First-principles data

Calculations on La2BiAs (space group No. 123) (1.5 GPa) with r2SCAN yield a density of states N(E) averaged over approximately EF ± 0.2 eV of 0.061 states/eV per atom. Calculations on LiUFe4As4 (space group Cmmm) with TASK (remark: doubtful) yield a density of states N(E) averaged over approximately EF ± 0.2 eV of 0.654 states/eV per atom, a near-EF spin polarization of -54.01 % and a largest on-site spin moment of 2.519 Bohr magnetons. Calculations on Ba2Ag4Sn3Pb (space group No. 115) with vdW-DF-cx yield a density of states N(E) averaged over approximately EF ± 0.2 eV of 0.513 states/eV per atom. With AM05, we obtain for TaWC2 (space group Imm2) (on the lattice of TaWN2) a density of states N(E) averaged over approximately EF ± 0.2 eV of 0.590 states/eV per atom. With r2SCAN, we obtain for SrGa2 (space group No. 191) a density of states N(E) averaged over approximately EF ± 0.2 eV of 0.383 states/eV per atom and a mean Fermi speed of 6.098 10⁵ m/s. Calculations on VReSe2Te2 (space group No. 187) with LDA yield a density of states N(E) averaged over approximately EF ± 0.2 eV of 0.806 states/eV per atom, a near-EF spin polarization of -11.16 % and a largest on-site spin moment of 0.475 Bohr magnetons. With PBEsol, we obtain for Zr3NiO (space group No. 63) (-1% [100] uniaxial strain) a density of states N(E) averaged over approximately EF ± 0.2 eV of 0.665 states/eV per atom, an E_strain of 1.115 meV atom⁻¹ and a σ (uniaxial, tension positive) of -2.283 GPa. Calculations on Pt3S3TeSe2 (space group No. 8) ((001) plane strained biaxially by +1.6%) with LDA yield a density of states N(E) averaged over approximately EF ± 0.2 eV of 0.162 states/eV per atom. With optB88-vdW, we obtain for Mg2In3 (space group No. 166) (-4.5% (11-20) biaxial strain, out-of-plane dimension fixed) a density of states N(E) averaged over approximately EF ± 0.2 eV of 0.324 states/eV per atom. Calculations on UV2 (space group No. 227) with HSEsol yield a density of states N(E) averaged over approximately EF ± 0.2 eV of 1.314 states/eV per atom. With LDA, we obtain for Ca5PdAg4 (space group P4/mmm) a density of states N(E) averaged over approximately EF ± 0.2 eV of 0.586 states/eV per atom. With PBEsol, we obtain for Ni2Co5Cu (space group No. 65) a density of states N(E) averaged over approximately EF ± 0.2 eV of 1.091 states/eV per atom, a near-EF spin polarization of -70.98 %, a largest on-site spin moment of 1.633 Bohr magnetons, a magnetocrystalline anisotropy energy E_MCA (positive favors an easy axis) of 0.041 meV atom⁻¹, a magnetocrystalline anisotropy energy density (positive for an easy axis) of 0.626 MJ/m³ and an element-resolved orbital moment for the most magnetic element of 0.076 Bohr magnetons.